Computed values

Calculations on the etch step (*O)SiF3 + HF(g) → *OH + SiF4(g) (HF breaking the last Si-O back bond, with a neighbouring group of the surface as the proton's relay; once the site has reacted with 2 HF) on silanol-terminated alpha-cristobalite SiO$_2$ (101) surface, 4.9 OH nm⁻², all single silanols (1.63 nm^2 surface supercell) with RPBE//r2SCAN+rVV10 (remark: not checked against measurements) yield an adsorption energy before reaction (negative if bound) of -0.43 eV, a reaction energy (from the separated reactants to the separated products) of -0.53 eV, a reaction energy (from the separated reactants to the separated products, at the best site found) of -0.52 eV, a reaction energy (from the separated reactants to the adsorbed products, before desorption) of -0.37 eV and a desorption energy of the gaseous product of -0.16 eV.

With r2SCAN+rVV10, we obtain for a nitrogen adatom on titanium (0001) (remark: this method missed its lab check on barriers) a hopping diffusion barrier in the easiest direction of 0.457 eV.

With a mean-field microkinetic model on optB88-vdW//rev-vdW-DF2 (worse than guessing on published processes), we obtain for thermal ALD Rh on Rh(111), pulse sequence Rh(C5H5)(CO)2 → (CH3)2NNH2 (doses: 10 Pa for 2 s then 100 Pa for 10 s, with 5 s purges) (remark: this model missed its lab check; the model has no sink for the precursor's carbon, so any that stays limits growth; self-limited growth, with solid C favoured; the cycles swing, perhaps falsely, and their mean is taken) a net Rh growth per cycle (400 °C) of 0.28 atoms/nm².

Calculations on a single Cu adatom on Mo(110) with Bi in a quarter of its top layer with r2SCAN+rVV10 (remark: the added element's arrangement is assumed) yield an energy change on exchange with a surface atom of -0.835 eV.

Calculations on Ga on the In site (Ga$_\text{In}$) in zinc-blende indium phosphide (electrically neutral, 1x10^20 defects/cc) with HSE06 (partly with r2SCAN force constants) + T-matrix and Boltzmann transport (remark: the same calculation in r2SCAN missed its lab check) yield a lattice thermal conductivity at 300 K (free paths limited by boundaries to 20 nm) of 4.32 W/(m K), a lattice thermal conductivity at 300 K (free paths limited by boundaries to 100 nm) of 10.8 W/(m K) and a lattice thermal conductivity at 300 K (free paths limited by boundaries to 1000 nm) of 25.8 W/(m K).

With scalar-relativistic r2SCAN, we obtain for an isolated pair of neutral As and Hg atoms (lowest electronic state found, positive if the Hg end is positive) a dipole moment (0.35 Å apart) of -2.60 D, a dipole moment (0.4 Å apart) of -3.11 D, a dipole moment (0.45 Å apart) of -2.05 D, a dipole moment (0.5 Å apart) of 0.68 D, a dipole moment (0.6 Å apart) of 2.93 D and a dipole moment (0.7 Å apart) of 3.64 D.

With r2SCAN+rVV10, we obtain for the reaction [C2H6N]* + RuCp2 → C5H5* + [C2H6N]Ru(C5H5) (RuCp2 = bis(cyclopentadienyl)ruthenium) at a full inhibitor layer of bis(dimethylamino)dimethylsilane (bound by SiMe2(NMe2)2 → SiC4H12N* + C2H6N*; 1.1 per nm²) on pristine TiN(100) (simulation cell cross-section 1.78 nm²) (remark: not checked against measurements; a structure isn't fully relaxed; from a constrained structure, not a true saddle) a transition-state energy (relative to the separated reactants) of 2.95 eV.

With rev-vdW-DF2 on r2SCAN+rVV10 geometries, we obtain for the reaction Si-H + HF → Si-F + H2 of one molecule with one Si-H bond in a-Si:H supercell of composition H$_{12}$Si$_{108}$ (hydrogen atomic fraction 10%) (one typical site, bond length 1.5 Å, first shell of attacked Si: H 1.50 Å, Si 2.35 Å, Si 2.36 Å, Si 2.36 Å, first shell of leaving H: 1 Si) (remark: the same calculation in r2SCAN+rVV10 missed its lab check on reaction energies; a learned potential made the glass; some cells of the glass have a lower form) a reaction energy (from the free gas and the empty glass, with the by-product removed to the gas, negative if favourable) of -0.91 eV.

Calculations on Ag on the Al site (Ag$_\text{Al}$) in 2H-aluminum nitride (charge state -2, free-carrier scattering neglected, defect concentration 1 × 10²⁰ cm⁻³, T = 300 K, RTA) with PBEsol (partly with r2SCAN force constants) + T-matrix and Boltzmann transport (remark: the same calculation in r2SCAN missed its lab check on dopants that give free carriers; the defect's scattering is probably a little low; from a small supercell, whose images affect the defect strongly) yield a phonon frequency (below which 50% of the heat is carried) of 5.5 THz and a phonon mean free path (below which 50% of the heat is carried) of 77 nm.

Calculations on a two-atom system of uncharged S and Ir in free space (head-on impact, CM-frame energies, lowest electronic state obtained) with scalar-relativistic LDA (remark: not checked against measurements; lacks spin-orbit coupling, which matters here) yield a distance of closest approach (at 1 eV) of 1.545 Å, a distance of closest approach (at 3 eV) of 1.507 Å, a distance of closest approach (at 10 eV) of 1.410 Å, a distance of closest approach (at 30 eV) of 1.257 Å and a distance of closest approach (at 100 eV) of 1.037 Å.

Calculations on S on O's site in α-Al2O3 [R-3c] (charge 0, atom: O with 4 Al at 1.83 to 2.09 Å, 2.7 Å from the defect) with r2SCAN meta-GGA yield a Bader charge of O (ground state) of -1.67 e and a change in the Bader charge of O (from the perfect crystal) of 0.00 e.

Calculations on Cu on the Ga site (Cu$_\text{Ga}$) in alpha-gallium nitride (total magnetization (μB): 2 for q = 0, 1 for q = -1) with HISS (remark: this method missed its lab check) yield a transition level above valence band (0/-1) of 1.10 eV and a transition level below conduction band (0/-1) of 2.96 eV.

Calculations on a two-atom system of uncharged Se and Sb in free space (lowest-lying state found, measured from the free-atom dissociation limit) with scalar-relativistic ωB97M-V (remark: not checked against measurements) yield an interaction energy (0.7 Å apart) of 856.3 eV, an interaction energy (0.8 Å apart) of 522.6 eV, an interaction energy (0.9 Å apart) of 319.9 eV, an interaction energy (1 Å apart) of 200.3 eV, an interaction energy (1.1 Å apart) of 128.9 eV and an interaction energy (1.2 Å apart) of 84.57 eV.

With HSE06 hybrid DFT, we obtain for a Si atom (bonded to 1 O at 1.62 Å, 1 N at 1.84 Å and 2 Si at 2.36 to 2.41 Å; 2.3 Å from the defect's centre; 0.7 Å into the Si from the interface) at interstitial H (charge +1; at the interface) in a stack of Si4O5N2 on Si(001) (remark: one small model of the interface) an intrinsic-atomic-orbital (IAO) charge of Si (ground state) of 0.92 e.

With LAK with a full core hole on r2SCAN geometries, we obtain for an O atom (neighbours Ga at 1.90 Å (which has 4 O), Zn at 1.94 Å (4 O), Zn at 1.98 Å (3 O), Zn at 2.05 Å (3 O); 3.17 Å from the defect) at an O vacancy (charge 0; the missing O was bonded to 4 Zn; nearest metals Zn at 1.5 Å, Zn at 1.8 Å, Zn at 1.9 Å, Zn at 3.2 Å and Zn at 3.3 Å) in amorphous In-Ga-Zn oxide (In:Ga:Zn = 1:1:4) (1 eV broadening, energy scale calibrated to ZnO's measured peak) (remark: not checked against measurements; a learned potential made the glass) a peak cross-section of the O K-edge absorption (1st of 4 peaks) of 1.04 Mb, a peak cross-section of the O K-edge absorption (2nd of 4 peaks) of 0.84 Mb, a peak cross-section of the O K-edge absorption (3rd of 4 peaks) of 0.92 Mb and a peak cross-section of the O K-edge absorption (4th of 4 peaks) of 0.39 Mb.

Calculations on Si_Ir in Ir(100) (site depth 3.8 Å) with rev-vdW-DF2 (remark: the real surface reconstructs, unlike this one) yield a height of Si above the clean surface's top atoms of -3.81 Å, a displacement of Si from the lattice site of 0.04 Å, a distance from Si to the nearest Ir of 2.68 Å, a Bader charge of Si of 0.86 e and a largest displacement of a host atom of 0.03 Å.

Calculations on rutile TiO2 with 1 Hf for Ti in 8 formula units ((110) film at +2% biaxial strain, space group Cm, the ideal rutile cell's axes a ≤ b) with DFT (PBEsol) (remark: not checked against measurements; functionals disagree on whether it's polar; for one orientation of the dopants; the cell is polar, so this may be a frozen ferroelectric's response; undoped rutile TiO2 comes out much too soft; includes local shifts around the defects) yield an ionic polarization from formal charges of 10.5 μC/cm².

Calculations on Na on Ga's site in zinc-blende GaP [F-43m] (charge -2, no free-carrier scattering, 1e20 defects/cm³) with HSE06 (partly with r2SCAN force constants) + T-matrix and Boltzmann transport (remark: the same calculation in r2SCAN missed its lab check on dopants that give free carriers; the defect's scattering is probably a little low) yield a reduction of the lattice thermal conductivity at 300 K of 69 % and an added thermal resistivity at 300 K of 19 m K/kW.

Calculations on a surface Mg atom (bonded to 5 O; 2.2 Å below the adsorbate-free surface's top heavy atom) beside reacted SiMe3Cl (split into C3H9Si (on O) and Cl (on Mg)) on pristine MgO(100) (surface coverage 0.71 nm⁻²) with PBEsol ΔSCF on r2SCAN+rVV10 geometries (remark: its lab check passed, but had no case like this; its calibration, in a metal, may not carry over; other products may be lower) yield a core-level Mg 2p3/2 binding energy (from the vacuum level of the adsorbate-free surface, calibrated to one measured line) of 53.49 eV.

Calculations on a near-interface Ga vacancy with 2 added H in an amorphous SiO$_2$/amorphous InGaZnO$_4$ stack (z = 2.6 Å into amorphous InGaZnO$_4$, with z = 0 at interface 1) with HSE06 hybrid DFT (remark: one site in one model) yield a net spin moment (charge state +4) of 1 μB and a largest Hirshfeld spin of one atom, on O (charge state +4) of 0.41 μB.

Calculations on an O atom (bonded to 4 Zn; 3.09 Å from the defect) at an O vacancy (charge 0; the missing O was bonded to 4 Zn; nearest metals Zn at 1.7 Å, Zn at 1.9 Å, Zn at 2.1 Å, Zn at 2.8 Å and Zn at 2.9 Å) in a-In-Zn-O (cation ratio In:Zn = 1:5) with LAK on r2SCAN geometries (remark: such values missed their lab check; a learned potential made the glass; it may ionize in a larger cell) yield a quadrupole coupling C_Q of ¹⁷O of 3.15 MHz.

With rev-vdW-DF2 on r2SCAN+rVV10 geometries, we obtain for the reaction Si-O + NH3 → Si-NH2 + H-O of one molecule with one Si-O bond in SiOₓ (amorphous, x = 1.75, cell formula Si$_{40}$O$_{70}$) (local geometry of one site selected for a low transition state: Si–O 1.63 Å, Si–O–Si 140°, 4 O nearest neighbours at the attacked Si, 2 Si at the leaving O) (remark: barely checked against measurements; the glass is a bond-switching model; probably about 0.2 eV too low, to judge by coupled cluster on molecules) a transition-state energy (relative to the free gas and the empty glass) of 0.42 eV and an activation barrier (from the molecule's lowest state beside the bond) of 1.05 eV.

With LC-ωPBE-D3(BJ)/SMD//B3LYP-D4, we obtain for the oxidation of the Si–Ge bond in Si(OSiH$_3$)$_3$-GeH$_3$ (a cluster model of native-oxide-covered SiGe) by aqueous H$_2$O$_2$ (3 more waters included explicitly, 1 mol dm⁻³ etchant, oxidation proceeds stepwise) (remark: this method missed its lab check; in ωB97M-V/SMD it lies below a neighboring minimum, so is no barrier from that side) a Gibbs energy of the first transition state relative to the separated reactants (Si-O forms and 4 H transfers, 25 °C) of 104.2 kJ/mol.

With HSE06 on r2SCAN geometries, we obtain for an O atom (bonded to 1 In and 2 Ga at 1.84 to 2.19 Å) in amorphous phase of InGaZnO$_4$ (3 K/ps quench) (pristine structure from quench run 2) (remark: such values missed their lab check; a learned potential made the glass) a quadrupole coupling C_Q of ¹⁷O of 5.54 MHz.